First-principles data

InV4C2Sb (P-6m2, no. 187), point defect Zn_In, 1 in 4 / r2SCAN+SOC / density of states within about 0.4 eV of the Fermi level 0.735 states/eV per atom
AuAgBa2Sb2 (P-6m2, no. 187) / rSCAN / density of states within about 0.4 eV of the Fermi level 0.079 states/eV per atom
La6Sb3As2Te (C2/m), neutral La vacancy (next to 3 As and 3 Sb), 36-atom cell / DFT-r2SCAN / density of states within about 0.4 eV of the Fermi level 0.197 states/eV per atom
NbTi2Zr2N5 (R-3m, no. 166) / rMS-RPBEl / density of states within about 0.4 eV of the Fermi level 0.398 states/eV per atom
Rh4NiPdZn6 (I4/mmm) / mTASK / density of states within about 0.4 eV of the Fermi level 0.461 states/eV per atom
Nb2WCo4Ag (Pmmm) / DFT-PBEsol / density of states within about 0.4 eV of the Fermi level 0.960 states/eV per atom
NiNbHfSi2 (C2/m, no. 12), point defect Mn_Ni, 1 in 6 / DFT (LDA) / density of states within about 0.4 eV of the Fermi level 0.536 states/eV per atom
MgGa12 (Im-3), neutral Ga-on-Mg antisite, 52-atom cell / DFT-HSE06 / density of states within about 0.4 eV of the Fermi level 0.356 states/eV per atom
MoWTa2 (Fm-3m, no. 225), neutral point defect W_Mo, 32-atom cell / DFT-r2SCAN / density of states within about 0.4 eV of the Fermi level 0.735 states/eV per atom
Zr3VNi8Ga4 (Pm-3m) / DFT-r2SCAN / density of states within about 0.4 eV of the Fermi level 0.652 states/eV per atom / energy of mixing from VNi2Ga and ZrNi2Ga in the Fm-3m structure -14.33 meV/atom
Au, point defect Mg_Au, 1 in 27 / DFT-HSE06 / density of states within about 0.4 eV of the Fermi level 0.276 states/eV per atom
AlIr3V2 (P4/mmm, no. 123), point defect Ge_Al, 1 in 4 / HSE12s / density of states within about 0.4 eV of the Fermi level 0.550 states/eV per atom
BiRhS2 (R-3m, no. 166), point defect Mn_Rh, 14.3% Mn / DFT-PBEsol / density of states within about 0.4 eV of the Fermi level 0.322 states/eV per atom / spin polarisation near the Fermi level -23.93 % / net spin moment of the cell 2.783 μB / largest spin moment on one atom 2.539 μB
AuIr2Ta2 (P4/mbm, no. 127) / DFT-r2SCAN / density of states within about 0.4 eV of the Fermi level 0.557 states/eV per atom
Cu2NiPt (I-4m2, no. 119) / DFT-r2SCAN (remark: doubtful: the average over energy may be far from the value at the Fermi level itself, and can even change the other way) / density of states within about 0.4 eV of the Fermi level 1.078 states/eV per atom
Ga2NAs (R3m, no. 160) / DFT-r2SCAN (remark: doubtful) / density of states within about 0.4 eV of the Fermi level 0.094 states/eV per atom
NbW3Se5Te3 (P3m1), N substituting for Se (site 3 of 5), 1 in 15 / DFT-HSE06 / density of states within about 0.4 eV of the Fermi level 0.264 states/eV per atom
Zr4HfN4 (I4/m, no. 87) / DFT-HSE06 / density of states within about 0.4 eV of the Fermi level 0.340 states/eV per atom
PdTe4 (Pmna), P substituting for Te (4-fold site), 1 in 32 / r2SCAN+SOC / density of states within about 0.4 eV of the Fermi level 0.480 states/eV per atom
NiPt2Ta (F222, no. 22) / DFT-HSE06 / density of states within about 0.4 eV of the Fermi level 0.285 states/eV per atom
Pt2B (P63/mmc) / DFT-PBEsol / density of states within about 0.4 eV of the Fermi level 0.510 states/eV per atom
Ag2Mo5 (I4/mmm, no. 139), neutral point defect Mo_Ag, 35-atom cell / AM05 / density of states within about 0.4 eV of the Fermi level 0.762 states/eV per atom
Ru2B3 (P63/mmc), Bi substituting for Ru, 1 in 16 / DFT-r2SCAN / density of states within about 0.4 eV of the Fermi level 0.283 states/eV per atom
CuBa2GeSi2 (Fmmm, no. 69), neutral point defect V_Cu, 24-atom cell / DFT (LDA) / density of states within about 0.4 eV of the Fermi level 0.428 states/eV per atom
WSi2C3 (P3m1, no. 156), point defect P_C (next to 4 Si), 1 in 12 / AM05 / density of states within about 0.4 eV of the Fermi level 0.318 states/eV per atom
RhY6Te2 (P31m, no. 157), neutral point defect Te_i, 27-atom cell / DFT-r2SCAN / density of states within about 0.4 eV of the Fermi level 0.741 states/eV per atom
Pt7Cu (Fm-3m), Pd substituting for Pt (next to 12 Pt), 1 in 28 / BEEF-vdW / density of states within about 0.4 eV of the Fermi level 1.271 states/eV per atom
CdI2-type HfTe2 / SCAN+rVV10 / density of states within about 0.4 eV of the Fermi level 0.220 states/eV per atom
SrCuAs (P63/mmc), Pb substituting for Cu, 1 in 8 / DFT-PBEsol / density of states within about 0.4 eV of the Fermi level 0.256 states/eV per atom
CuRu2Ti3 (P4/mmm, no. 123), point defect Au_Cu, 1 in 4 / optPBE-vdW / density of states within about 0.4 eV of the Fermi level 0.696 states/eV per atom
Ni5Pd3PtFe3 (Pm, no. 6) / DFT-PBEsol / density of states within about 0.4 eV of the Fermi level 0.917 states/eV per atom / spin polarisation near the Fermi level -58.40 % / largest spin moment on one atom 3.088 μB
Ni3AgY2Ge4 (C222, no. 21), point defect Al_Ge (site 2 of 3), 1 in 12 / HSEsol / density of states within about 0.4 eV of the Fermi level 0.342 states/eV per atom